Simulation summary

## an S vacancy with added F near the interface of amorphous SiO2 on monolayer MoS2, 1.5 Å into the monolayer MoS2 from interface 1
r²SCAN+rVV10 results
remark: one site in one model; a broken-symmetry spin state; includes a wider rearrangement of the stack; not checked against measurements
binding energy (positive if bound) relative to interstitial F 0.3 Å into the amorphous SiO2 (Fermi level at the CBM of monolayer MoS2): 0.18 eV